Calculated properties

Task: estimate the r2SCAN on HSE06 geometries result for a pair made of a substitutional Hf impurity at the In site and a substitutional Zn impurity at the In site in c-indium oxide (charge +1, spin 1/2, on the In site with 6 O at a mean 2.19 Å and the In site with 6 O at a mean 2.19 Å, about C1 symmetry, nucleus: In with 6 O at 2.16 to 2.24 Å, 2.24 Å from the atom with the most spin) (remark: a lower, rearranged state exists; the isotropic part lacks core polarization).
Answer: A_iso(¹¹⁵In) -77.1 MHz and ¹¹⁵In dipolar hyperfine coupling T (A∥ = A_iso + 2T) -0.44 MHz